Calculated properties

[r²SCAN] CdMgHgZnS4 (space group C2, #5): V/N = 23.3 Å3/atom
[GGA-PBEsol] RbKCa2Sb2 (space group P4mm, #99), strontium incorporated on the rubidium sublattice, 1/4 substitution (remark: doubtful): total spin magnetic moment of the cell = 0.107 Bohr magnetons, highest spin magnetic moment among all atomic sites = 0.004 Bohr magnetons
[r²SCAN] Sc4BiS3 (space group Pmmm, #47): ΔHf = -1.68 eV atom⁻¹
[HISS] CdGa4Bi4S(0 1 0) slab (space group R3m, #160), 8.9 Å thick: calculated smallest valence-to-conduction band gap at the same k-point = 1.149 eV
[GGA-PBEsol] W6Ag(10-11) slab (space group R-3, #148), 7.8 Å thick: density of states N(E) averaged over approximately EF ± 0.2 eV = 0.878 states/eV per atom
[HSE] Mg5AgZn2 (space group I4/mcm): ΔHf = -0.07 eV atom⁻¹
[LDA (VWN)] CaAg6Ga4 (space group P-6m2, #187), zinc incorporated on the gallium sublattice (10-fold site), with 25% zinc: density of states N(E) averaged over approximately EF ± 0.4 eV = 0.359 states/eV per atom
[HSE] Mg6AuZn (space group I4/mmm), (100) surface, 9.1 Å film (remark: doubtful: it includes the strain energy of another functional's geometry): surface energy σ = 0.75 J/m²
[LDA] VIrCoAl(1 1 0) slab (space group F-43m, #216), 8.3 Å thick: density of states N(E) averaged over approximately EF ± 0.2 eV = 0.887 states/eV per atom, spin polarisation near the Fermi level = 8.86 %, highest spin magnetic moment among all atomic sites = 0.394 Bohr magnetons
[r2SCAN+SOC] NbSi3C4 (space group Pm, #6): density of states N(E) averaged over approximately EF ± 0.4 eV = 0.186 states/eV per atom
[BLYP] half-Heusler TiPtGe, lutetium incorporated on the platinum sublattice, with 12.5% lutetium (remark: doubtful: the cells may differ in a second way, such as a distortion that only some of them made, so their differences needn't come from the stated change): calculated energy of the lowest unoccupied state relative to the highest occupied state = 0.060 eV
[GGA-PBEsol] CaIrO4(0 1 0) slab (space group P2_1/c, #14), 10.3 Å thick (remark: doubtful: the cell isn't fully relaxed): density of states N(E) averaged over approximately EF ± 0.2 eV = 0.607 states/eV per atom, spin polarisation near the Fermi level = 3.43 %, highest spin magnetic moment among all atomic sites = 0.408 Bohr magnetons
[GGA-PBEsol] HfNiGe (space group F-43m): V/N = 16.2 Å3/atom
[GGA-PBEsol] PrAu2In (space group Fm-3m, #225): density of states N(E) averaged over approximately EF ± 0.2 eV = 2.470 states/eV per atom, average Fermi velocity = 1.409 10⁵ m/s, spin polarisation near the Fermi level = 78.43 %, highest spin magnetic moment among all atomic sites = 1.926 Bohr magnetons
[HSE] Cs2RuO2Cl4(1 0 0) slab (space group I4/mmm, #139), 7.2 Å thick: VBM depth below vacuum = 7.56 eV
[PET-MAD-S 1.6 (machine-learned potential)] WAlC2 (space group P3m1, #156), nitrogen incorporated on the carbon sublattice (next to 1 Al and 3 W), 1/18 substitution: substitution energy E_sub = -1.01 eV